{"formula": "[Zr(C6H4NO2)(OH)(H2O)5]2+ (solvent: water)", "case": "dodecahedral, singlet, ligand bound by 1 carboxyl O and 1 ring N; ligand, in any protonation state: picolinate", "xc": "ωB97M-V/SMD//B3LYP-D4 with no outer waters", "Zr–O(carboxy) WBI": 0.57, "Wiberg bond index (WBI) for Zr–N(ligand ring)": 0.36, "Zr–OH Wiberg bond index": 0.94, "minimum Zr–water Wiberg bond order": 0.29, "largest Wiberg index between zirconium and any aqua ligand": 0.36}